Computed values

[r2SCAN+D3(BJ)] triclinic C10H8Cl2F2N2Pt in P-1, under 1 GPa pressure: largest Pt–ligand distance in the first coordination shell = 2.006 angstrom, ΔV/V0 = -6.394 %
[r2SCAN] orthorhombic Mo3Pt5 in Pmm2, uniaxial [100] strain of +1.2%: largest Pt–ligand distance in the first coordination shell = 2.932 angstrom, mean strain normal to the load axis = -0.437 %